First-principles data

dissociative attachment of a free electron to ZrCl₃(OSiH₃) (gas phase, products ZrCl₂(OSiH₃)⁻ and Cl) by ωB97M-V//ωB97X-D3(BJ) (remark: not checked against measurements) → thermodynamic threshold (T = 0 K) 3.78 eV